an extra Rh atom in hydrogenated amorphous silicon carbonitride (SiCN:H) with 39% H, charge +2, mean over cells' lowest sites
functional: r²SCAN
remark: this method missed its lab check; the glass is a bond-switching model
distance from Rh to its nearest atom: 1.63 Å

Si in #227, Rh substituting for Si at the interstitial-type Frank partial, Burgers vector 1/3⟨111⟩, line along ⟨110⟩, fault plane (111), core structure: 5/7 ring, with every atom fourfold, one defect per 15.4 Å of line
functional: r²SCAN
distance from Rh to its nearest atom (in the bulk, charge +1): 2.33 Å
Löwdin charge of Rh (in the bulk, charge +1): 0.17 e

Rh interstitial in a-HfSiO4, charge state q = 0, lowest-energy site per supercell, averaged over supercells
functional: r²SCAN
remark: this method missed its lab check; a learned potential made the glass
distance from Rh to its nearest atom: 2.14 Å

Ru in P63/mmc, Rh on Ru's site at the prismatic ⟨a⟩ edge dislocation, Burgers vector 1/3⟨11-20⟩, line along [0001], glide plane (1-100), one defect per 8.5 Å of line
functional: GGA-PBEsol
distance from Rh to its nearest atom (in the bulk): 2.64 Å
Löwdin charge of Rh (in the bulk): 0.20 e